Computed values

monoclinic Zn2HfO4 (space group C2/m, No. 12), gallium replacing zinc, 1 of 10 replaced | DFT-r2SCAN | lattice constant a: 11.14 Å | lattice constant b: 3.250 Å | lattice constant c: 5.213 Å | mean distance from the doped site to its 4 nearest neighbours: 1.884 Å | change in volume per atom: 1.093 %
tetragonal Zr4GaSi (space group I422, No. 97), lithium replacing gallium, 1 of 4 replaced | DFT-r2SCAN | lattice constant a: 6.647 Å | lattice constant c: 5.405 Å | mean distance from the doped site to its 10 nearest neighbours: 2.843 Å | change in volume per atom: 0.144 %
tetragonal Ti7Bi (space group I4/mmm, No. 139), scandium replacing titanium (next to 4 Bi and 8 Ti), 1 of 28 replaced | DFT-r2SCAN | lattice constant a: 4.089 Å | lattice constant c: 17.53 Å | mean distance from the doped site to its 12 nearest neighbours: 3.067 Å | change in volume per atom: 1.086 %
trigonal Ca9Sn3O2 (space group P-3m1, No. 164), arsenic replacing tin (site 2 of 2), 1 of 6 replaced | DFT-r2SCAN | lattice constant a: 6.865 Å | lattice constant c: 8.417 Å | mean distance from the doped site to its 12 nearest neighbours: 3.434 Å | change in volume per atom: -1.502 %
VTaO4 (space group I-4m2) | DFT-r2SCAN | lattice constant a: 3.888 Å | lattice constant c: 9.631 Å
rhombohedral cadmium(II) oxide (CdO) (space group R3m, No. 160), nitrogen replacing oxygen (site 1 of 3), 1 of 12 replaced | DFT-r2SCAN | lattice constant a: 3.597 Å | lattice constant c: 26.23 Å | mean distance from the doped site to its 4 nearest neighbours: 2.188 Å | change in volume per atom: 0.194 %
monoclinic CuHg2BS4 (space group C2, No. 5) | DFT-r2SCAN | lattice constant a: 7.777 Å | lattice constant b: 10.19 Å | lattice constant c: 5.498 Å | density: 6.506 g/cm³ | mean distance to the nearest neighbour: 2.146 Å | mean distance from S to its nearest neighbour: 1.942 Å
hexagonal Hf4SnC2Bi (space group P-6m2, No. 187) | DFT-r2SCAN | lattice constant a: 3.381 Å | lattice constant c: 14.33 Å